1. As4CdSY4 [R3m, rhombohedral], +2% strain applied along the [0001] axis: PBE average volume per atom 33 Å3/atom
2. Al3NP2 [P3m1], +3% biaxial strain in the (0001) plane, other dimensions held: B3LYP calculated Eg^dir 1.457 eV
3. HfZrW2S8 [C2/m]: PBE formation enthalpy -1.0 eV atom⁻¹
4. intermetallic TiWGa6 [C2/m, monoclinic]: WC DOS near EF (about ±0.2 eV) 0.290 states/eV per atom
5. Sb2Se2Te, 2D sheet, biaxial in-plane strain ε = +0.75%: PBEsol hole effective mass mh* harmonically averaged over directions 0.469 m_0, E_strain 0.796 meV/atom, mean in-plane 2D stress (positive = tensile) 0.632 N/m
6. GaAlN2 [P3m1]: PBEsol lattice parameter a 3.147 Å, lattice parameter c 15.28 Å, mass density 4.740 g/cm3, average nearest-neighbor distance 1.911 Å, shortest N–neighbor distance in the first coordination shell 1.898 Å, maximum first-shell N–neighbour separation r_max 1.962 Å
7. Ti4Co7Ge6 [Im-3m]: PET-MAD-S 1.6 (machine-learned potential) average volume per atom 13 Å3/atom
8. barium scandium niobium oxide Ba2ScNbO6 [Pmm2, orthorhombic], (010) biaxial strain, ε∥ = +2.4%, ε⊥ = 0: PBE (remark: doubtful) me* 1.19 m_0
9. 1T-TiSe2 [P-3m1], +1.6% biaxial strain in the (0001) plane: rev-vdW-DF2 DOS near EF (about ±0.2 eV) 0.299 states/eV per atom, avg. Fermi velocity vF 3.528 10⁵ m/s, E_strain 4.013 meV/atom, average in-plane stress (tensile positive) 2.034 GPa
10. intermetallic PdCoNi6 [R-3m, rhombohedral], under an applied pressure of 5 GPa: PBEsol DOS near EF (about ±0.2 eV) 1.532 states/eV per atom, spin polarisation of the electronic states near the Fermi level -65.06 %, largest local magnetic moment (spin contribution) 1.862 Bohr magnetons
11. molybdenum ditelluride (MoTe2), 2D sheet, uniaxially strained by +1.2% along a shortest lattice vector: PBEsol average nearest-neighbor distance 2.698 Å, out-of-plane distance between the outermost atoms 3.592 Å, shortest Mo–neighbor distance in the first coordination shell 2.698 Å, maximum first-shell Mo–neighbour separation r_max 2.706 Å, in-plane transverse strain -0.258 %
12. sodium niobium nitride NaNbN2 [R-3m, rhombohedral], +1% (0001) biaxial strain: r2SCAN me* 0.66 m_0
13. ordered Na0.5Li0.5C [Imm2, orthorhombic]: r²SCAN+D3(BJ) average volume per atom 15 Å3/atom
14. scandium indium aluminum nitride Sc2In2Al3N7 [R3m, rhombohedral], -1.5% (0001) biaxial strain: SevenNet-0 (machine-learned potential) average volume per atom 10 Å3/atom
15. tungsten ruthenium silicide WRuSi [P-62m, hexagonal]: PET-OMat-S (machine-learned potential) stiffness matrix element C44 103.1 GPa, VRH Poisson's ratio 0.307, speed of sound (longitudinal, polycrystalline) 5.789 km s⁻¹, aggregate shear-wave velocity VS 3.057 km s⁻¹, Debye temperature (elastic) 420.7 K
16. Nb3ZrO8 [Pmm2]: PBE (remark: doubtful) DOS near EF (about ±0.4 eV) 0.748 states/eV per atom
17. zirconium tungsten silver sulfide ZrWAg2S4 [P3m1, trigonal], under an applied pressure of 1.5 GPa: PBE+D3(BJ) average volume per atom 18 Å3/atom
18. dicalcium ruthenate (Ca2RuO4) [Cmce, orthorhombic], uniaxially strained by +1.5% along [010], zero transverse strain: PBEsol net magnetization 0.2 μB per atom
19. niobium molybdenum nitride NbMoN2 [P3m1, trigonal]: PBEsol mass density 7.320 g/cm3, average nearest-neighbor distance 1.954 Å, lattice parameter a 3.085 Å, lattice parameter c 5.967 Å, mean bond length between the Nb site and its 4 nearest neighbours 2.046 Å
20. InBP2 [P-4m2]: PBEsol+D3(BJ) calculated electronic band gap 0.0 eV
21. 33R-silicon carbide, -1.6% strain applied along the [0001] axis: r2SCAN me* 0.47 m_0; vs measured: unstrained SiC (α, P63mc): electron mass = 0.6 m_e (averaged effective mass)
22. ordered CsCl0.5Br0.5 [P4/mmm, tetragonal]: MACE-MPA-0 (machine-learned potential) formation enthalpy -1.9 eV atom⁻¹
23. ordered Sn0.25Si0.75C [P-43m, cubic], -0.5% (111) biaxial strain: GW (G0W0@PBE) calculated electronic band gap 2.4 eV
24. ordered Hf0.25Zr0.75S2 [I-42m, tetragonal]: PBEsol hole effective mass mh* harmonically averaged over directions 0.446 m_0